Computed values

Q: What does DFT-r2SCAN give for Zn-doped Σ13 (431)[-111] symmetric tilt grain boundary in bcc Mo (replacing molybdenum 2.9 Å from the grain-boundary plane, one solute atom for every 1.01 nm²) (remark: this method missed its lab check)?
A: The solute segregation energy, referenced to a substitutional site in bulk Mo (negative values favour segregation) is -0.06 eV.